Computed values

Q: What does rev-vdW-DF2 give for Ag9InSn2 (P-6m2) (-1.5% biaxial strain in the (0001) plane)?
A: The density of states within about 0.4 eV of the Fermi level is 0.317 states/eV per atom.

Q: What does PBEsol give for Nb3VAu2 (Pm, #6)?
A: The density of states within about 0.4 eV of the Fermi level is 0.703 states/eV per atom.